DFT results

a-InGaZnO4 (cooling rate 270 K/ps), Zn atom (neighbours O at 1.96, 2.02, 2.08 and 2.10 Å; H at 1.97 Å; nearest metal Ga at 3.26 Å; 1.97 Å from the defect) at interstitial H (charge 0; as H on metal; nearest metals Zn at 1.8 Å, Zn at 2.0 Å, In at 2.3 Å, Ga at 2.7 Å and Ga at 3.1 Å) by r²SCAN (remark: a learned potential made the glass; this form is never the stable one in HSE06) -> s-channel spin population in the atom's projector augmented-wave sphere -0.003 electrons, p contribution to the atom's net spin in its projector augmented-wave (PAW) sphere 0.000 electrons, net spin of d character in the atom's projector augmented-wave sphere 0.027 electrons